| Formula | System | Theory | Remark | Result |
|---|---|---|---|---|
| F_O in amorphous In-Ga-Zn-O (In:Ga:Zn = 10:1:1) | parent site O, CN = 3: Ga (1.87 Å), In (2.19 Å), In (2.31 Å) | HSE06 (relaxed in HSE06) | a learned potential made the glass; not checked against measurements; one site in one model | reaction energy ΔE for V_O (charge 0) + ½F2 → filled site (charge +1) with EF at the conduction band minimum (negative if favourable) -5.21 eV; reaction energy ΔE for V_O (charge +2) + ½F2 → filled site (charge +1) with EF at the conduction band minimum (negative if favourable) -4.37 eV |
| gas-phase dissociation NC4H8 → C4H7N (SMILES C1=NCCC1) + H | parent molecule: the neutral radical of the pyrrolidino ligand | B2GP-PLYP-D3(BJ)//ωB97X-D3(BJ) | not checked against measurements | energy required to break the bond at T = 0 K 1.21 eV |